compound; symmetry; system; functional; remark; result
adsorbate-free Ru(0001); -; "surface Ru atom (bonded to 9 Ru, and to S of the adsorbate; level with the adsorbate-free surface's top heavy atom; one of 2 alike) beside reacted SOCl2 (split into OS (on Ru) and 2 × Cl (on Ru)), coverage 0.99 × 10¹⁴ cm⁻²"; r2SCAN on r2SCAN+rVV10 geometries; other products may be lower; "Bader effective charge of ruthenium in the ground state 0.05 e; q_Bader(Ru) with the core hole (hole charge included) -0.25 e"
clean RuAl(110) surface; -; "surface Ru atom (bonded to H, 6 Al and 4 Ru, and to Si of the adsorbate; 0.1 Å above the adsorbate-free surface's top heavy atom; one of 2 alike) beside reacted SiH2(NMe2)2 (split into C4H12N2Si (on Al and Ru) and 2 × H (on Ru)), coverage 1.00 × 10¹⁴ cm⁻²"; r2SCAN on r2SCAN+rVV10 geometries; other products may be lower; "Bader effective charge of ruthenium in the ground state -1.75 e; q_Bader(Ru) with the core hole (hole charge included) -1.63 e; peak-to-peak variation of the initial-state ruthenium 3d5/2 shift among like atoms 0.12 eV"
adsorbate-free Ir(111); -; "Ru atom (in C14H17Ru; bonded to 6 C, and to 3 Ir of the surface) of reacted Ru(EtCp)2 (split into C14H17Ru (on Ir) and H (on Ir)), coverage 0.98 × 10¹⁴ cm⁻²"; r2SCAN on r2SCAN+rVV10 geometries; other products may be lower; "Bader effective charge of ruthenium in the ground state 0.57 e; q_Bader(Ru) with the core hole (hole charge included) 0.23 e; gain in QTAIM electron population of the adsorbate due to the core hole (exaggerates the charge transfer) 1.10"
an extra Ru atom in amorphous TiB2; -; relaxed from the largest voids, mean over sites; r²SCAN; a learned potential made the glass; "Bader charge of Ru at the saddle point of the lowest-barrier hop -0.34 e; Bader volume of Ru at the transition state of the easiest hop 16.3 Å3; μ(Ru) at the saddle point, lowest-barrier hop 0.0 Bohr magnetons; Ru nearest-neighbor distance in the transition state of the easiest hop 2.05 angstrom"
an extra Ru atom in borophosphosilicate glass with three B and two P to 14 Si; -; charge -1, mean over cells' lowest sites; r²SCAN; the glass is a bond-switching model; "Bader effective charge of Ru, positive for electron loss 0.66 e; net spin moment 2 Bohr magnetons"
interstitially incorporated Ru in H-containing amorphous SiOCN (11% H); -; q = +3, ensemble mean over amorphous models, lowest-energy site in each; r²SCAN; the glass is a bond-switching model; "Bader effective charge of Ru, positive for electron loss 0.95 e; net spin moment 1 Bohr magnetons"
α-cristobalite SiO2(101) with 2.4 OSiMe3 and 2.4 OH per nm²; -; "Ru atom (in O4Ru; bonded to 4 O) of reacted RuO4 (turned into CH3O4Ru (with CH3 from the slab, on Si)), coverage 0.61 per nm²"; r2SCAN on r2SCAN+rVV10 geometries; "one of several forms of this termination; other products may be lower"; Bader effective charge of ruthenium in the ground state 1.91 e
single Ru adatom on suspended single-layer 1H-MoS2 in which one vertical S pair is replaced by O; -; where the atom settles on the sheet; r2SCAN+rVV10; -; "Bader effective charge of Ru, positive for electron loss 0.51 e; Hirshfeld magnetic moment of Ru 1.50 Bohr magnetons; net spin moment 2 Bohr magnetons; minimum Ru–O distance 2.19 angstrom; minimum Ru–S distance 2.24 angstrom; minimum Ru–Mo distance 2.61 angstrom"
added Ru atom in a-Ta3N5; -; q = 0, ensemble mean over amorphous models, lowest-energy site in each; r²SCAN; "a learned potential made the glass; charge or spin leaves the guest in some cells"; "Bader effective charge of Ru, positive for electron loss 0.77 e; net spin moment 0 Bohr magnetons"
MoN; Pnma; interstitial Ru diffusion, setting with b shortest and a longest; r²SCAN; -; "Bader charge of Ru in the lowest-energy configuration 0.33 e; m_Ru, lowest-energy state 0.0 Bohr magnetons; ΔV_rel (ground state) 20.2 Å3; shortest Ru–N interatomic distance in the most stable configuration 1.90 angstrom; shortest Ru–Mo interatomic distance in the most stable configuration 2.44 angstrom"
Ti2CN; I41/amd; Ru diffusion by exchange with a vacancy, ordered alloy, substitutional on the Ti site, paired with a Ti vacancy; r²SCAN; -; "Bader charge on Ru at the saddle point 0.77 e; Ru magnetic moment at the saddle point 0.0 Bohr magnetons; transition-state relaxation volume 4.7 Å3; closest Ru-C contact in the saddle-point configuration 2.03 angstrom; closest Ru-N contact in the saddle-point configuration 2.08 angstrom; closest Ru-Ti contact in the saddle-point configuration 2.48 angstrom"
TiTaN2; I41/amd; point defect Ru_N, ordered alloy; r²SCAN; -; "QTAIM atomic charge q(Ru) -1.46 e; local magnetic moment on Ru 0.0 Bohr magnetons; relaxation volume ΔV_rel 14.1 Å3; minimum Ru-Ti distance 2.24 angstrom; minimum Ru-Ta distance 2.38 angstrom"
an extra Ru atom in amorphous WN; -; relaxed from the largest voids, mean over sites; r²SCAN; a learned potential made the glass; "Bader charge of Ru at its equilibrium site 0.27 e; volume assigned to ruthenium at rest by Bader partitioning of the charge density 14.7 Å3; magnetic moment of Ru at rest 0.0 Bohr magnetons; nearest-neighbour distance from Ru at its equilibrium position 2.03 angstrom"